First-principles data

When TaSi2 (No. 139) (fixed WSi2 cell) is calculated with SevenNet-0 (machine-learned potential) (remark: without LO-TO splitting), the ω_max(Γ) is 380 1/cm.

We ran HSE06@PBE on CsBiZr2O6 (No. 123) and found that its calculated minimum direct band gap is 4.013 eV.

When K2ClI (No. 123) (pressurized to 1 GPa) is calculated with PET-OMat-S (machine-learned potential), the average volume per atom is 32.7 A^3/atom.

We ran PET-OMat-S (machine-learned potential) on TiTa5C6 (No. 164) (remark: without LO-TO splitting) and found that its ω_max(Γ) is 668 1/cm.